We ran r2SCAN on tetragonal Ba₂CoAgC [P4/mmm] and found that its DOS within ~0.2 eV of EF is 0.546 states/eV per atom.
We ran HSE06 on hexagonal Ti₄In₃ [P6/mmm] and found that its DOS within ~0.2 eV of EF is 0.392 states/eV per atom.
We ran WC on Al2TaC3 [P-3m1] and found that its DOS within ~0.2 eV of EF is 0.302 states/eV per atom.
We ran MN12-SX on L12 Pd₃Ag and found that its DOS within ~0.2 eV of EF is 0.584 states/eV per atom.
We ran LDA on orthorhombic NbMoAl [Imma] and found that its DOS within ~0.2 eV of EF is 0.727 states/eV per atom.
When tetragonal CaRu₂SiGe [I4mm] (fixed CaCo₂SiGe cell) is calculated with HISS, the DOS within ~0.2 eV of EF is 0.320 states/eV per atom.
We ran PBEsol on monoclinic RbO₃ [P2₁] and found that its DOS within ~0.2 eV of EF is 0.949 states/eV per atom.
When tetragonal TiAl [P4/mmm] (fixed MnAl cell) is calculated with LDA, the DOS within ~0.2 eV of EF is 0.840 states/eV per atom and the mean Fermi speed is 3.330 10⁵ m/s.
When MgSc3Pt2 [P4/mmm] is calculated with HSE06, the DOS within ~0.2 eV of EF is 0.391 states/eV per atom, the G_VRH is 50.84 GPa, the modulus of elasticity (Hill average) is 128.4 GPa, the C11 is 184.1 GPa, the C12 is 78.41 GPa and the C13 is 58.76 GPa.
When HfSiCSn [R3m] is calculated with r2SCAN, the DOS within ~0.2 eV of EF is 0.610 states/eV per atom and the mean Fermi speed is 2.611 10⁵ m/s.
When trigonal NiIr₂ [P-3m1] (fixed RuIr₂ cell) is calculated with HSE06, the DOS within ~0.2 eV of EF is 0.531 states/eV per atom, the spin polarization near the Fermi level is 5.59 % and the largest atomic spin magnetic moment is 1.307 Bohr magnetons.
We ran HSE06 on tetragonal Mg₂HfZrCu₄ [P4/mmm] and found that its DOS within ~0.2 eV of EF is 0.331 states/eV per atom.
When trigonal MoPt₂Au₂ [P-3m1] is calculated with HSE06, the DOS within ~0.2 eV of EF is 0.565 states/eV per atom.
When NiAlPSe [R3m] is calculated with PBEsol, the DOS within ~0.2 eV of EF is 0.784 states/eV per atom, the mean Fermi speed is 4.021 10⁵ m/s, the G_VRH is 16.91 GPa, the modulus of elasticity (Hill average) is 47.69 GPa, the C11 is 138.5 GPa and the C12 is 75.64 GPa.
We ran rev-vdW-DF2+SOC on tetragonal Sr₂K₂NiO₂Se₂ [I4/mmm] and found that its DOS within ~0.2 eV of EF is 0.369 states/eV per atom, its largest atomic spin magnetic moment is 1.051 Bohr magnetons and its largest orbital moment magnitude on any atom is 0.124 Bohr magnetons.
We ran r2SCAN on rhombohedral Ge₃C [R-3m] ((0001)-plane biaxial strain: +2.4%) and found that its DOS within ~0.2 eV of EF is 0.047 states/eV per atom, its energy relative to the unstrained structure is 13.07 meV atom⁻¹ and its mean in-plane stress σ∥ (positive = tensile) is 4.848 GPa.